Computed values

Calculations on Th3Co3Sn2Pb [Amm2] with AM05 yield a density of states within about 0.4 eV of the Fermi level of 0.546 states/eV per atom. With PET-OMAD-S (machine-learned potential), we obtain for Nb substituting for W (site 1 of 3) in W3MoO12 [P4] (1-in-6 replacement) a substitution energy of -0.1 eV. With GGA-PBE, we obtain for Na4SnS4 (sodium orthothiostannate) [P-42_1c] a formation energy of -1.0 eV/atom. With rev-vdW-DF2, we obtain for a sheet of HfZrTiSe6 [R3] (1 layer) an ionization energy of 5.5 eV. Calculations on As substituting for Se in SnWS3Se [P3m1] ((0001)-oriented, in-plane biaxial strain of -1%, 1 of 4 sites doped) with r2SCAN+rVV10 (remark: doubtful: it includes the strain energy of another functional's geometry) yield a substitution energy of 1.5 eV. With GGA-PBEsol, we obtain for a 2D form of ZrSSe (remark: doubtful) an ionization energy of 5.8 eV. With PBE+rVV10L, we obtain for a 2D form of monoclinic gallium monotelluride [C2/m] (1L) an ionization energy of 5.0 eV. In experiments on GaTe (C2/m), the ionisation energy is 4.95 eV. With SCAN, we obtain for Ti substituting for Sb (site 2 of 3) in a sheet of BiSb3Se2Te4 (1-in-6 replacement) a net spin moment of the cell of 1 μB and a largest spin moment on one atom of 0.806 μB. With r2SCAN+D3(BJ), we obtain for a (110)-oriented surface of Ba2S3 [I4_1md] (8.6-Å-thick slab) a calculated smallest direct gap of 2.489 eV. Calculations on a (001)-oriented surface of ZrSnO4 [I4_1/amd] (5.2-Å-thick slab) with GGA-PBE yield a work function of 6.1 eV. Calculations on a neutral Zr-site vacancy (site 2 of 4) in HfZr4C2N3 [Cm] (30-atom supercell, referenced to the pure elements) with AM05 (remark: doubtful: it includes the strain energy of another functional's geometry) yield a formation energy of 4.4 eV. Calculations on a (010)-oriented surface of W3Re [Immm] (8.9-Å-thick slab) with LDA yield a calculated band gap of 0.0 eV. When bulk W3Re (A15, Pm-3n) is measured, the band gap is 0 eV (a metal, no gap). With GGA-PBE, we obtain for a (110)-oriented surface of CoAuZn2 [P4/mmm] (6.6-Å-thick slab) a work function of 4.7 eV. Calculations on Al2BAs3 [P3m1] with GGA-PBEsol yield a lattice constant a of 3.801 Å and a lattice constant c of 9.506 Å. With GGA-PBE, we obtain for a (100)-oriented surface of LiAg3Cl4 [C2/m] (12.8-Å-thick slab) a calculated band gap of 1.7 eV. Calculations on the (110) surface of chalcopyrite BeSiN2 [I-42d] (8.6 Å film) with HSE06 yield an electron affinity of 3.1 eV. With PBEsol+D3, we obtain for a (11-20)-oriented surface of LiAlS2 (lithium aluminum disulfide) [P3m1] (9.4-Å-thick slab) (remark: doubtful: it includes the strain energy of another functional's geometry) a surface energy of 0.6 J/m2. Calculations on a neutral Al-site vacancy (site 2 of 2) in InAl2Sb3 [P3m1] (calculated in a cell of 24 atoms) with GGA-PBEsol yield a mean outward shift of the defect site's first shell of neighbours of -0.284 Å and a largest shift of a host atom of 0.385 Å. With GGA-PBE, we obtain for the (010) surface of PtPdSi2 [Pmn21] (16.7 Å film) a calculated band gap of 0.0 eV. Calculations on ScIn2Ga3Al6P12 [P1] with HSE06 yield a calculated band gap of 2.3 eV. With HSE06@PBE, we obtain for a (11-20)-oriented surface of Ca2SbCl [P3m1] (6.9-Å-thick slab) an ionization energy of 4.2 eV. Calculations on CdSiO3 [R32] with AM05 yield a mean electron effective mass of 0.25 m_e. With GGA-PBE, we obtain for a (100)-oriented surface of ZrTiN [Pmn2_1] (7.9-Å-thick slab) a mean distance to the nearest neighbour of 2.068 Å, a distance between the film's outermost nuclei of 6.331 Å and a shortest distance between two atoms of 1.947 Å. Calculations on Li2AgSn2 [I4_1/amd] with GGA-PBEsol yield a volume of 21 Å³/atom.